| compound | symmetry | system | method | calculated band gap [eV] | measured |
|---|---|---|---|---|---|
| hexagonal PbTe | P63/mmc, No. 194 | - | OFR2 | 0.25 | PbTe (rock-salt, Fm-3m): band gap 0.3 eV |
| tetragonal Rb2CaMgAs2 | P-4m2, No. 115 | - | AM05+SOC | 1.10 | - |
| Rb4SeTe | R-3m | -2.4% biaxial strain in the (11-20) plane | HSE06 | 2.60 | - |
| monoclinic Sr4As2ClBr | P2/m, No. 10 | - | HSE06 | 2.05 | - |
| tetragonal AlB2N3 | I-4m2, No. 119 | - | r2SCAN | 3.82 | - |
| cubic MgRuIrGa | F-43m, No. 216 | with the lattice vectors of MgRuIrSn | TM | 0.00 | - |
| monoclinic CaP4 | P21/c, No. 14 | - | HISS | 1.38 | - |
| triclinic Cd2Mg3ZnS6 | P1, No. 1 | - | HSE06 | 3.31 | - |
| Cs2CaMg2S4 | C2/m | - | PBEsol | 2.88 | - |
| orthorhombic LiNO2 | Imm2, No. 44 | - | LDA | 1.89 | - |
| rhombohedral Ni3In2Se2 | R-3m, No. 166 | external pressure of 8 GPa | LDA | 0.00 | - |
| orthorhombic MgCd3S2Te2 | Amm2, No. 38 | - | HSE12 | 1.92 | - |